Computed values

Compound, Space group, Case, Theory, Mean density of states in a window of roughly ±0.2 eV centred on EF [states/eV per atom]
Sc2Sb(101) surface, P4/nmm, slab thickness = 7.3 Å, SOGGA, 1.183
cobalt monoboride, I41/amd, -, DFT-HSE06, 0.280
HfPd2Sn, -, "(110) film, about 9 Å thick", DFT-PBEsol, 0.601
Y5AgIn4(101) surface, P4/mmm, slab thickness = 10.5 Å, r2SCAN+SOC, 0.860